First-principles data

Task: estimate the HSE06 result for SiTe<sub>4</sub>Zn<sub>2</sub> (space group I-4).
Answer: computed band gap 1.62 eV

Q: What does r2SCAN give for ScZr<sub>4</sub>N<sub>4</sub> (scandium zirconium nitride) (space group I4/m)?
A: The computed band gap is 0.00 eV.

Q: What does r2SCAN give for Ba<sub>3</sub>PtGa<sub>2</sub> intermetallic (space group Pnma)?
A: The computed band gap is 0.00 eV.

Task: estimate the r2SCAN result for Ra3Co2O7 (space group P2/c).
Answer: computed band gap 0.36 eV

Q: What does r2SCAN give for Ta<sub>13</sub>Cr<sub>3</sub> intermetallic (space group Amm2)?
A: The computed band gap is 0.00 eV.

Q: What does r2SCAN give for F<sub>64</sub>GeH<sub>16</sub>Na<sub>16</sub>Pt<sub>7</sub> (space group C2/m)?
A: The computed band gap is 3.05 eV.

Task: estimate the r2SCAN0 result for CrZr15O32 (space group P1).
Answer: computed band gap 4.05 eV

Task: estimate the HSE06 result for double perovskite CoNbO<sub>6</sub>Sr<sub>2</sub> (space group Fm-3m).
Answer: computed band gap 3.82 eV